compound & symmetry & case & functional & result \\
\hline
K$_4$AgAuSbAs & Cm & - & PBEsol+D3 & CBM effective mass 0.31 m_0 \\
Al$_2$TaNbO$_8$ & Cm & +3% uniaxial strain along [100] & HSE06@PBE & calculated VBM–CBM gap 4.9 eV \\
ZnCdGa4O8 & F-43m & - & MACE-MPA-0 (machine-learned potential) & Hill-averaged shear modulus G$_H$ 60.18 GPa; Hill-averaged Young's modulus 160.2 GPa; elastic stiffness coefficient c$_{11}$ 203.8 GPa; elastic stiffness coefficient c$_{12}$ 135.1 GPa; elastic stiffness coefficient c$_{44}$ 87.60 GPa; ν (Hill average) 0.331 \\
Ti$_3$SSe$_5$ & P3m1 & - & optB88-vdW & B$_0$ 37 GPa \\